{"formula": "Mg2 O6 Sn1 Ti1", "sg": "No. 146", "xc": "r2SCAN", "rigidity modulus [GPa]": 100, "modulus of elasticity [GPa]": 255, "Poisson's ratio": 0.27, "density ρ [g/cm³]": 4.86, "bulk modulus [GPa]": 182, "A_U": 0.05}
{"formula": "Ga1 V7", "sg": "No. 139", "xc": "r2SCAN", "nearest-neighbour spacing d(V–V) [Å]": 2.55, "minimum V–Ga interatomic distance [Å]": 2.65}
{"formula": "Cs4Ca3PuCl12", "sg": "Im-3m", "xc": "r2SCAN+U", "minimum Ca–Cl interatomic distance [Å]": 2.67, "minimum Pu–Cl interatomic distance [Å]": 2.81, "minimum Cs–Cl interatomic distance [Å]": 3.87}
{"formula": "chalcopyrite CdSiAs2", "xc": "r2SCAN shifted to the HSE06 gap", "static refractive index n(0)": 3.27, "optical permittivity ε_opt": 10.7, "refractive index at 589 nm": 3.92, "long-wavelength Δn": 0.021, "birefringence at 589 nm": 0.002, "direct optical absorption onset E_onset at 1 μm⁻¹ [eV]": 1.69, "observed": "electronic permittivity 11.6 (in the basal plane)"}
{"formula": "SrY6Te8", "sg": "Fm-3m", "xc": "HSE06", "calculated band gap in the presence of spin-orbit coupling [eV]": 0.00}
{"formula": "K3Sm2AcSe6", "sg": "C2/m", "xc": "r2SCAN+rVV10", "volume [Å3/atom]": 31.1}
{"formula": "C14H19CrNO2S2", "sg": "No. 2", "xc": "r2SCAN+rVV10", "principal EFG component V_zz at the N site [×10²¹ V/m²]": -7.65, "nitrogen electric field gradient (EFG) asymmetry parameter": 0.07, "absolute value of eQV_zz/h at the nitrogen nucleus [MHz]": 3.78, "highest N NQR frequency [MHz]": 2.90, "principal EFG component V_zz at the Cr site [×10²¹ V/m²]": 4.24, "chromium electric field gradient (EFG) asymmetry parameter": 0.48}
{"formula": "Al1 O4 W1", "sg": "No. 14", "xc": "r2SCAN+U", "W-projected spin moment magnitude from a calculation with spin-orbit coupling [μ_B]": 0.46}